Computed values

Formula & Symmetry & Case & Functional & Remark & Result \\
\hline
Ni2Pd4Si3 & Amm2 & (010) surface plane, t_film = 5.3 Å & DFT (PBEsol) & - & average nearest-neighbor distance 2.322 Å; slab thickness d between the centres of the outermost atoms 4.124 Å; shortest interatomic distance 2.265 Å \\
CaF2-type CoSi2 & - & (111) surface plane, t_film = 6.1 Å & DFT (PBEsol) & - & DOS within ~0.2 eV of EF 0.556 states/eV per atom \\
NbTiSr2O6 & P4/mmm & neutral V_O defect (next to 1 Nb and 1 Ti), 30-atom simulation cell & DFT (PBE) & - & DOS within ~0.4 eV of EF 0.295 states/eV per atom \\
KPbP & Imma & - & r2SCAN+rVV10 & doubtful: it includes the strain energy of another functional's geometry & formation energy per atom -0.14 eV/atom \\